DFT results

compound & case & functional & remark & result \\
\hline
SiO$_2$ on Si$_{0.5}$Ge$_{0.5}$(001) pseudomorphic to Si & Si dangling bond (backed by two Si and one Ge, a centre of the Pb family) near the interface, 0.9 Å into the Si0.5Ge0.5 from interface 1, total charge 0, reaction: Si-H → bare Si + H on a nearby anion & HSE06 + transition-state theory with a kT/h prefactor & one path at one site in one model; this method missed its lab check & common logarithm of the forward rate coefficient in s⁻¹, with zero-point correction, at 125 °C -12.1; common logarithm of the forward rate coefficient in s⁻¹, with zero-point correction, at 400 °C -1.7 \\
vacant O site near the interface of SiO$_2$ on 4H-SiC (0001) and (000-1) & 3.1 Å into the amorphous SiO2 from interface 1, the Si face, (0001), of 4H-SiC against SiO2, total charge 0, reaction: Si-Si + HF → Si-F + H-Si & r2SCAN+rVV10 + transition-state theory with a kT/h prefactor & one path at one site in one model; not checked against measurements & common logarithm of the forward rate coefficient in s⁻¹, with zero-point correction, at 125 °C 6.8; common logarithm of the forward rate coefficient in s⁻¹, with zero-point correction, at 400 °C 9.5; log10 k$_r$ (s⁻¹, ZPE-corrected, T = 125 °C) -17.0; log10 k$_r$ (s⁻¹, ZPE-corrected, T = 400 °C) -4.6 \\
regular Si–O bond in the interfacial region of SiO$_2$ on Si(001) & 0.5 Å into the Si from interface 1, total charge 0, reaction: Si-O + H2 → Si-H + H-O & HISS + transition-state theory with a kT/h prefactor & one path at one site in one model; not checked against measurements & common logarithm of the forward rate coefficient in s⁻¹, with zero-point correction, at 125 °C -15.6; common logarithm of the forward rate coefficient in s⁻¹, with zero-point correction, at 400 °C -3.7; log10 k$_r$ (s⁻¹, ZPE-corrected, T = 125 °C) -0.6; log10 k$_r$ (s⁻¹, ZPE-corrected, T = 400 °C) 5.2 \\
regular Al–Sn bond near the a-Al$_2$O$_3$/SnO(001) interface & 0.7 Å into the SnO from interface 1, total charge 0, reaction: Al-Sn + NH3 → Al-NH2 + H-Sn & RPBE + transition-state theory with a kT/h prefactor & one path at one site in one model; may include a change elsewhere in the stack; not checked against measurements & common logarithm of the forward rate coefficient in s⁻¹, with zero-point correction, at 125 °C -25.9; common logarithm of the forward rate coefficient in s⁻¹, with zero-point correction, at 400 °C -9.8; log10 k$_r$ (s⁻¹, ZPE-corrected, T = 125 °C) -6.3; log10 k$_r$ (s⁻¹, ZPE-corrected, T = 400 °C) 1.8 \\
O vacancy near the monoclinic-HfO$_2$(001)/amorphous-SiO$_2$ interface & 0.6 Å into the amorphous SiO2 from interface 1, total charge +2, reaction: H in the O vacancy + H on a nearby anion → the vacancy + H2 & HISS + transition-state theory with a kT/h prefactor & one path at one site in one model; not checked against measurements & common logarithm of the forward rate coefficient in s⁻¹, with zero-point correction, at 125 °C 6.4; common logarithm of the forward rate coefficient in s⁻¹, with zero-point correction, at 400 °C 9.3; log10 k$_r$ (s⁻¹, ZPE-corrected, T = 125 °C) -5.5; log10 k$_r$ (s⁻¹, ZPE-corrected, T = 400 °C) 2.3 \\
threefold-coordinated Ga atom with one dangling bond and three N neighbours, near the interface between HfO$_2$ and GaN(0001) & 0.7 Å into the GaN from interface 1, the Ga face, (0001), of GaN against HfO2, total charge 0, reaction: Ga-H → bare Ga + H on a nearby anion & HSE06 + transition-state theory with a kT/h prefactor & one path at one site in one model; not checked against measurements & common logarithm of the forward rate coefficient in s⁻¹, with zero-point correction, at 125 °C -14.0; common logarithm of the forward rate coefficient in s⁻¹, with zero-point correction, at 400 °C -2.8 \\